First-principles data

Formula; System; Theory; Remark; C 1s core-level binding energy (CLBE, from the surface's pre-adsorption vacuum level, aligned to one measured peak) [eV]
amorphous Si3N4 bearing 4.3 NH2 groups and 4.3 NH groups per square nanometer; C atom (bonded to H, O and C, and to N of the surface) of intact adsorbed butanal, areal coverage of 0.86 per square nanometer; r²SCAN ΔSCF on r²SCAN+rVV10 geometries; "its lab check passed, but had no case like this; one small patch, and a learned potential made the glass; the surface is metastable, as it has a lower form; at best metastable, as a reacted form is lower"; 291.15
surface-hydroxylated m-HfO2(-111) (2.3 OH_t and 2.3 OH_br per nm²); C atom (bonded to 2 C and S) of intact adsorbed PhSH, areal coverage of 0.76 per square nanometer; PBEsol ΔSCF on r²SCAN+rVV10 geometries; its lab check passed, but had no case like this; 290.42
clean α-Al2O3(0001); "C atom (in C2H3O2; bonded to 3 H and C) of reacted acetic acid (split into C2H3O2 (on Al) and H (on O)), areal coverage of 0.73 per square nanometer"; HSE06 ΔSCF on r²SCAN+rVV10 geometries; other products may be lower; 290.70
α-cristobalite SiO2(101) with 4.9 single silanols per nm²; "C atom (in C2H6NSi; bonded to 2 H, N and Si) of the adsorbed product of the step O-SiH(NMe2)2* → O-SiH(NMeCH2)* + HNMe2 (earlier: SiH(NMe2)3 binds at O-H and loses NMe2 as HNMe2), coverage 0.61 per nm²"; r²SCAN ΔSCF on r²SCAN+rVV10 geometries; "its lab check passed, but had no case like this; the product may have lower forms"; 290.70